First-principles data

With rev-vdW-DF2//r2SCAN+rVV10, we obtain for the reaction Co* + 2 Cl* + H2(g) → CoHCl(g) + HCl(g) at the added Co atom (originally bonded to 4 Cl) on CoCl2(10-14) with one added CoCl2 unit (1.49 nm² slab cell) (remark: r2SCAN+rVV10 missed its lab check on which materials etch; a structure isn't fully relaxed) a total reaction energy per atom removed of 2.97 eV.
Calculations on gaseous VC12H28O4, the monomer of V2(OiPr)8 (from the crystal with space group P-1, 1 formula unit per primitive cell) with rev-vdW-DF2 yield a net dipole moment of 0.31 D and a lowest harmonic wavenumber of 16 cm^-1.
Calculations on a S–Mg defect pair (S_C–Mg_Si) in 4H-silicon carbide (4H polytype, charge +1, spin 1/2, on the quasi-cubic site of C and the quasi-cubic site of Si, about C1 symmetry, nucleus: Si with 4 C at 1.85 to 1.90 Å, 1.85 Å from the atom with the most spin) with PBEsol on HSE06 geometries yield an integrated spin magnetization in the atom's Voronoi volume of 0.005 electrons.
Calculations on an O atom (neighbours Ga at 1.83 Å (which has 4 O), Ga at 1.86 Å (4 O), In at 2.27 Å (5 O); 3.31 Å from the defect) at an O vacancy (charge 0; the missing O was bonded to 3 Ga; nearest metals Ga at 1.7 Å, Ga at 2.2 Å, Ga at 2.2 Å, Ga at 3.4 Å and Ga at 3.5 Å) in amorphous ternary oxide containing indium and gallium in a mole ratio of 1 to 5 (convolved with a 1 eV broadening function, energies calibrated on the observed peak of ZnO) with r2SCAN with half a core hole (remark: not checked against measurements; a learned potential made the glass; includes a lasting rearrangement of the glass) yield a σ_peak (O K-edge absorption, 1st of 4 peaks) of 1.03 Mb, a cross section at the 2nd of 4 maxima in the O K-edge NEXAFS of 1.00 Mb, a photoabsorption cross-section σ at the 3rd of 4 O K-edge peaks of 0.94 Mb and a σ_abs at the 4th of 4 O K-edge maxima of 0.50 Mb.
With harmonic transition-state theory on RPBE//rev-vdW-DF2, we obtain for the Rh(hfac)(CO)2* → Rh(CF3C(O)CC(CF3)O)(CO)2* + H* step on a rhodium(211) surface precovered with 5.6 NH per nm² (1.78 nm² cell, hfac: hexafluoroacetylacetonate) (remark: may be too fast, as any rise to the separated fragments isn't counted) a base-10 logarithm of the reaction probability per incident gas molecule at 300 °C, if not blocked by the layer of -20.4.
Calculations on a Sc–S defect pair (Sc_Hf–S_O) in monoclinic hafnium oxide (charge +3, on the O site with 3 Hf at 2.04 to 2.14 Å, atom: S with 2 O at 1.64 to 1.65 Å, 1 Sc at 2.48 Å and 4 Hf at 2.64 to 3.14 Å, part of the defect) with r2SCAN ΔSCF (remark: such values missed their lab check, which had only other elements) yield a S 2p XPS chemical shift vs. S on the O site (q = 0) of 5.54 eV, an initial-state contribution to the S 2p core-level shift relative to substitutional S on the O site in charge state 0 of 5.33 eV and a final-state relaxation contribution to the S 2p BE shift (reference: S on the O sublattice at charge 0) of 0.21 eV.
With DD-r2SCAN, we obtain for Mg on Hf's site next to Ti on Hf's site in HfZrO4 (Pc) (an ordered alloy, in its lowest form at each charge) (remark: not checked against measurements) a lowest principal elastic dipole moment at charge 0 (positive sign: defect expands the lattice) of -10.0 eV, a P2 (q = 0), elastic dipole tensor eigenvalue with P1 ≤ P2 ≤ P3 (positive for expansion) of -4.4 eV and a highest principal component of the elastic dipole tensor, P_max (charge state 0, positive for expansion of the host) of 3.8 eV.
Calculations on an extra P atom in amorphous TaB2 (relaxed from the largest voids, mean over sites) with PBEsol on r2SCAN geometries (remark: the same calculation in r2SCAN missed its lab check; a learned potential made the glass; single hops understate the barrier to diffusion) yield an energy barrier of the most facile single hop of 1.84 eV and a saddle-point solution energy of the lowest-barrier hop vs. bulk P of 2.62 eV.
Calculations on an O atom (bonded to 2 Ga and 1 Zn; 2.99 Å from the defect) at an O vacancy holding one H (charge +1; as H on metal; the missing O was bonded to 2 Ga and 1 Zn; nearest metals Ga at 1.7 Å, Zn at 3.0 Å, Ga at 3.0 Å, Ga at 3.2 Å and Ga at 3.5 Å) in amorphous ternary oxide containing gallium and zinc in a mole ratio of 2 to 1 with r²SCAN (remark: such values missed their lab check; a learned potential made the glass; includes a lasting rearrangement of the glass) yield an electric quadrupole coupling constant C_Q of the O-17 nucleus of 5.92 MHz and an EFG asymmetry parameter η of 0.79.
With r²SCAN, we obtain for a Zn atom (bonded to 4 O; 3.36 Å from the defect) at an O vacancy holding two H (charge 0; as two H on metals; the missing O was bonded to 1 Ga and 3 Zn; nearest metals Ga at 1.7 Å, Zn at 2.2 Å, Zn at 2.4 Å, Zn at 2.5 Å and Zn at 3.3 Å) in amorphous ternary oxide containing gallium and zinc in a mole ratio of 1 to 2 (remark: not checked against measurements; a learned potential made the glass; includes a lasting rearrangement of the glass; with the core hole its sign may differ) a Zn 1s binding energy shift in the initial-state approximation, relative to the Zn mean in the pristine film of 0.01 eV and an initial-state zinc 1s core-electron binding energy minus that of the same atom without the defect of -0.08 eV.
With r2SCAN on HSE06 geometries, we obtain for an O–N defect pair (O_As–N_As) in zinc-blende gallium arsenide (F-43m) (q = 0, S = 1/2, approximate Cs symmetry) (remark: this charge is never the stable one) a total net spin on arsenic atoms of 0.29 electrons, a total net spin on gallium atoms of 0.57 electrons, a total net spin on nitrogen atoms of 0.09 electrons and a total net spin on oxygen atoms of 0.06 electrons.
With LDA, we obtain for PbTiO3 (perovskite) ((111)-oriented film, -2% biaxial strain, Cm, apc ≤ bpc ≤ cpc, single-domain, 0 K, clamped) (remark: the same calculation in r2SCAN+rVV10 missed its lab check; functionals give different space groups; the cell is polar, so this may be a frozen ferroelectric's response; one mode may be slightly unstable) an orientationally averaged static dielectric constant of 183, a static dielectric constant perpendicular to the film of 49.4, a static εr (E ∥ a) of 192, a static εr along b of 192 and a total (ionic + electronic) dielectric constant in the c direction of 164.
With r2SCAN+rVV10, we obtain for the band of the Hf-N stretch of N bonded to two C and Hf (mixed with the rock of CH3 bonded to N; 2 modes per cell) at the reacting site after the step Hf-O-H* + Hf(NMe2)4 → Hf-O-Hf(NMe2)3* + HNMe2 (earlier: HfCl4 binds at O-H and loses Cl as HCl, then H2O replaces the grafted group's Cl with OH, releasing HCl (three times)) on Q³ α-cristobalite SiO2(101) surface (4.9 SiOH nm⁻²) (1.6 nm² per periodic cell) (remark: not checked against measurements; the product may have lower forms) an infrared intensity I⊥ (per cell, field perpendicular to the surface plane) of 75 km/mol.
With PBEsol ΔSCF on r2SCAN geometries, we obtain for a Si–Ge defect pair (Si_Zr–Ge_Zr) in monoclinic zirconia (P2_1/c) (charge -2, atom: Ge with 3 O at 1.89 to 2.32 Å, part of the defect) (remark: such values missed their lab check) a Ge 2p XPS chemical shift vs. Ge on the Zr site (q = 0) of -1.52 eV.
Calculations on one Y interstitial in carbon-doped oxide (SiCOH) with one in four bridges being CH2 (charge state +3, EF at midgap, averaged over the lowest-energy site of each cell) with r²SCAN (remark: not checked against measurements; the glass is a bond-switching model) yield a solution energy with bulk yttrium as the reference state of 2.65 eV and an insertion energy relative to an isolated Y atom of -1.46 eV.
Calculations on an O atom (bonded to 2 Ga and 1 Zn at 1.84 to 1.91 Å) in amorphous ternary oxide containing gallium and zinc in a mole ratio of 1 to 1 (pristine, quenched model 3) with r²SCAN (remark: such values missed their lab check; a learned potential made the glass) yield an electric quadrupole coupling constant C_Q of the O-17 nucleus of 5.96 MHz and an EFG asymmetry parameter η of 0.28.
Calculations on a dangling bond on a Si atom bonded to three O atoms, near the interface of nitrided SiO2 on Si0.75Ge0.25(110) strained to Si (6.1 Å into the amorphous SiO2 from interface 1, total charge 0, reaction: Si• + H2O → Si-OH + H) with r2SCAN+rVV10 + transition-state theory with a kT/h prefactor (remark: one path at one site in one model; the bonds that change differ from those named; only one step of a longer route, starting from an intermediate; the products have a lower arrangement; not checked against measurements) yield a log10(k_reverse [s⁻¹]) at 125 °C, incl. ZPE of 3.7 and a log10(k_reverse [s⁻¹]) at 400 °C, incl. ZPE of 7.7.
Calculations on a shorted metal-ferroelectric-metal structure of Pca2_1 Hf0.5Zr0.5O2(001) with Mo(110) as top and bottom electrodes (8 cation layers thick, ordered cation sublattice, bcc Mo matched to the film's in-plane cell, single-domain model with abrupt interfaces, polarization taken relative to cubic fluorite, Al-substituted first electrode plane at the top interface, polarization pointing toward that interface) with r2SCAN+rVV10 (remark: not checked against measurements) yield an out-of-plane polarization at the film center normalized to the bulk value of 83 %.
Calculations on an ordered monolayer of the aminosilane C8H21NSi (O-H* + R-SiMe2(NMe2) → O-SiMe2R* + HNMe2, R = butyl) on hydroxyl-terminated α-Al2O3(1-102) (4.1 terminal + 4.1 bridging OH per nm²) (molecular coverage 2.74 nm⁻², 2 per periodic cell) with r2SCAN+rVV10 on rev-vdW-DF2 geometries (remark: this kind of calculation missed its lab check; such changes were mostly too negative) yield a vacuum level shift ΔE_vac on coating, excluding band bending of 0.23 eV.
With RPBE//r2SCAN+rVV10, we obtain for the reaction Si2H6(g) → SiH3* + SiH3* (dissociative adsorption) at two atoms of one trimer (bare As and bare As) on clean InAs(111)B(2×2) slab (in-plane supercell area 1.92 nm²) (remark: not checked against measurements) a binding energy before reaction (negative if bound) of 0.37 eV and a ΔE_rxn from the separated reactants to the product of 0.34 eV.
Calculations on the reaction Al(CH3)3* → Al(CH3)2* + CH3* on Al/Ni-terminated NiAl(110) precovered with 2.4 dmap per nm² (1.64 nm² cell, dmap: 1-dimethylamino-2-propoxide) with rev-vdW-DF2 (remark: this method missed its lab check on clean surfaces' barriers; the layer rearranges into a higher form than its reference, and a lower one may exist; the layer rearranges into a lower form than its reference; the layer has a lower arrangement that the search missed; the saddle has no imaginary mode on a rigid slab) yield a reverse reaction barrier with respect to separately adsorbed products of 0.57 eV.
With RPBE on rescaled r2SCAN geometries, we obtain for a freestanding 1.13 nm (110) film of zirconium nitride (Fm-3m) (number of atomic layers N = 7) a density of states at the Fermi level of 0.451 states/(eV atom).
Calculations on interstitial O near SiO2 on the (0001) and (000-1) faces of 4H-SiC (0.3 Å into the 4H-SiC from interface 1, the Si face, (0001), of 4H-SiC against SiO2, bonded to 1 C + 1 Si at charge 0, bonded to 2 Si at charge -2, Fermi level at the VBM of 4H-SiC, against O2 molecules) with HISS (remark: one site in one model; its rebonding leaves an atom further out short of a bond; not checked against measurements) yield an E_f (q = -1) of 2.83 eV.
Calculations on gaseous ZrH2 (name: zirconium dihydride) with r2SCAN-D4//ωB97X-D3(BJ) yield an EA_adiab of 0.63 eV.
With CCSD(T)//ωB97X-D3(BJ), we obtain for the gas-phase ligand exchange WBr5 + SiH2I2 → WBr4I + SiH2BrI (remark: not checked against measurements; strong spin-orbit coupling is left out) a H(products) − H(reactants) at 298 K of -12.0 kJ/mol.
With LAK ΔSCF on r2SCAN geometries, we obtain for a Zn atom (neighbours O at 2.01, 2.02, 2.04, 2.15 and 2.22 Å; nearest metal Ga at 2.96 Å; 3.84 Å from the defect) at an O vacancy (charge +2; the missing O was bonded to 1 In and 2 Ga; nearest metals Ga at 1.7 Å, In at 2.3 Å, Ga at 2.9 Å, Ga at 3.0 Å and In at 3.5 Å) in amorphous InGaZnO_x (In/Ga/Zn molar ratio 3/2/1) (remark: not checked against measurements; a learned potential made the glass; without the cell's charged background, about 0.2 eV higher per unit of positive charge) a Zn 2p BE shift vs. mean Zn BE of the defect-free film of 0.18 eV.
Calculations on a Ti atom occupying a Si lattice site in sinoite (disilicon dinitride oxide) (spin-polarized, total moment 2 μB at charge state -2 and 1 μB at charge state -3, not the lowest-energy structure but a metastable one at charge state -2) with HSE (remark: one charge is never the lowest (negative U); such values missed their lab check) yield a PL band width W(0 K) for electron capture by the -2 state of 0.70 eV and an emission bandwidth at 0 K for hole capture by a center of charge -3 of 0.62 eV.
Calculations on the recoil ejection of MoH from the surface of initially bare Mo(110), then modified (added H: 21.5 per nm²) (kick along the outward normal to the group MoH as a whole with ligands that it shared with its neighbours, which has 10 Mo-Mo, 3 Mo-H and 1 H-Mo bonds to the surface and whose Mo lies 1.17 Å below the highest atom, 0.84 nm² cell at 0 K, one trajectory after a recoil of 10.29 eV, the departing fragment being the kicked atoms with any ligands that hung on them, less any that have broken away) with r2SCAN molecular dynamics yield a F_restore on the departing fragment, t = 111.9 fs of 2.31 eV/Å, a F_restore on the departing fragment, t = 145.61 fs of 0.03 eV/Å and a F_restore on the departing fragment, t = 187.99 fs of 0.50 eV/Å.
With rev-vdW-DF2, we obtain for Ru(CO)4* on Al-terminated RuAl(100) precovered by CH3* at 5.6 nm⁻² (slab cell with a surface area of 1.07 nm²) (remark: the layer rearranges into a higher form than its reference, and a lower one may exist) a net QTAIM charge on the adsorbate of -2.06 e, a ΔΦ (after minus before adsorption) of 0.38 eV and a wavenumber of the stiffest harmonic adsorbate mode of 2022 cm^-1.
With ωB97M-V/C-PCM//B3LYP-D4, we obtain for the aqueous cleavage of the Si-Si bond of SiHF-Si on an edge of a ten-atom cage cut from silicon and capped with H, as on a (100) face (a cluster model of silicon) by acid hydrolysis with H3O⁺ (3 extra explicit H2O, [etchant] = 1 M, associative pathway) (remark: this method missed its lab check; probably too high, as the hydronium must stay beside the bond) a Δ‡G at 25 °C (greatest increase from the reactants or any preceding local minimum) of 183.3 kJ/mol and a log10 of the pseudo-first-order Eyring rate constant per bond in s⁻¹ at 25 °C and 1 mol/L etchant of -19.3.
With r²SCAN, we obtain for F_O in amorphous In-Ga-Zn-O (In:Ga:Zn = 2:3:1) (O site with bonds of 1.91 Å to Ga, 1.95 and 1.98 Å to Zn and 2.20 Å to In before substitution) (remark: a learned potential made the glass; not checked against measurements; one site in one model; a lower form of another sort isn't counted) a Fermi level, counted upwards from the conduction band minimum, at which the ion takes two electrons and parts into a neutral O vacancy and a distant ion (charge +1) of 0.47 eV.
With HSE06 on r2SCAN geometries, we obtain for an In atom (bonded to 5 O; to 6 O without the defect; 2.38 Å from the defect) at an O vacancy holding two H (charge +2; as one H on metal and a hydroxyl; the missing O was bonded to 1 In, 1 Ga and 2 Zn; nearest metals Zn at 1.9 Å, Zn at 2.0 Å, Ga at 2.2 Å, In at 2.4 Å and Ga at 3.5 Å) in amorphous InGaZnO_x (In/Ga/Zn molar ratio 1/4/1) (remark: such values missed their lab check, which had only other elements; a learned potential made the glass; the structure isn't a minimum in HSE06) a ¹¹⁵In quadrupole coupling C_Q (eQV_zz/h) of 290 MHz.